We ran HSE06 on a complex of added hydrogen and a trivalent carbon center (back-bonded to three Si) near the interface in structural model 2 of SiO2-covered polar-face 4H-SiC (4H-SiC(000-1) C-face/SiO2, interface no. 2, 0.9 Å on the semiconductor side) (remark: one site in one model; a lower structure may be missing; this method missed its lab check) and found that its binding energy (positive if bound) relative to interstitial H 7.2 Å into the 4H-SiC (Fermi level at the VBM of 4H-SiC) is 2.70 eV, its binding energy (positive if bound) relative to interstitial H 7.2 Å into the 4H-SiC (Fermi level at mid-gap of 4H-SiC) is 4.27 eV and its binding energy (positive if bound) relative to interstitial H 7.2 Å into the 4H-SiC (Fermi level at the CBM of 4H-SiC) is 1.89 eV.